Computed values

[DFT-PBE] orthorhombic PtSi (Pnma), (100) surface, 11.2 Å film: E_vac − EF = 5.04 eV [observed: PtSi (Pnma): work function 5.4 eV (300 K)]
[DFT-PBEsol] PtPd3Ni2Si3 (Amm2), (010) surface, 10.6 Å film: E_vac − EF = 4.80 eV
[SCAN] hcp lead, (0001) face, 14.9 Å film: E_vac − EF = 3.90 eV [observed: Pb (Fm-3m): work function 4.05 eV (photoelectric)]
[DFT-PBE] magnesium silicide (Mg2Si), (110) film, about 11 Å thick, with Pb for the outermost Mg: E_vac − EF = 3.40 eV
[DFT-PBE] B20 CoSi (P213), (001) surface, 8.9 Å film: E_vac − EF = 4.52 eV [observed: CoSi (P213): work function 4.87 eV (polycrystal)]
[PBE+D3(BJ)] WMo2ReS8 (Pm), sheet, 1 layer: E_vac − EF = 4.06 eV
[DFT-PBE] RhSi (P21/c), (010) surface, 9.2 Å film: E_vac − EF = 4.55 eV
[DFT-PBEsol] ScMnNi2P2 (Pmc21), (010) surface, 20.6 Å film: E_vac − EF = 3.16 eV
[PBE+D3(BJ)] TaHf3S3Se5 (Pm, monoclinic), sheet, 1 layer: E_vac − EF = 5.08 eV
[DFT (LDA)] ordered Sn0.5Ge0.5 (P-6m2, hexagonal), (0001) face, 21.1 Å film, hydrogen-capped: E_vac − EF = 4.47 eV
[DFT-PBE] VHfN2 (P-6m2, hexagonal), (11-20) face, 4.4 Å film: E_vac − EF = 3.53 eV
[PBE+D3(BJ)] ordered Ta0.5Nb0.5S2 (P2/m, monoclinic), sheet, 2 layers: E_vac − EF = 5.26 eV
[DFT-PBE] FeB-type TiSi (Pnma), (100) surface, 9.7 Å film: E_vac − EF = 2.96 eV
[PBE+D3(BJ)] SnTiS2Se2 (Pm, monoclinic), sheet, 2 layers (remark: doubtful): E_vac − EF = 5.85 eV
[DFT-PBEsol] WSiC2 (P3m1, trigonal), (11-20) face, 4.6 Å film: E_vac − EF = 4.49 eV
[DFT (r2SCAN)] Ga3Pt2 (P-3m1, trigonal), (0001) face, 5.3 Å film: E_vac − EF = 4.69 eV
[PW91] NiAuLi2O4 (I-4m2, tetragonal), (100) face, 4.3 Å film: E_vac − EF = 5.32 eV
[DFT-PBE] Mo2Hf2CN (Cmmm, orthorhombic), (100) face, 7.0 Å film: E_vac − EF = 3.74 eV
[DFT-PBEsol] HfSe, (11-20) film, about 9 Å thick: E_vac − EF = 3.61 eV
[DFT-PBEsol] Sn3SSe5, Cl substituting for Se (site 4 of 5) in a sheet, 1 in 15: E_vac − EF = 5.19 eV
[DFT-PBEsol] WNi (P4/mmm, tetragonal), (110) face, 9.4 Å film: E_vac − EF = 4.49 eV
[WC] AgAu2, (0001) film, about 14 Å thick ({111} on the underlying cubic axes), with Pd for the outermost Au: E_vac − EF = 5.32 eV
[PBEsol+SOC] trigonal tellurium, (0001) face, 4.0 Å film: E_vac − EF = 4.24 eV [observed: Te (P3121): work function 4.73 eV (approximate, photoelectric threshold)]
[rSCAN] Al2RuNb (I-4m2, tetragonal), (100) face, 7.9 Å film: E_vac − EF = 4.48 eV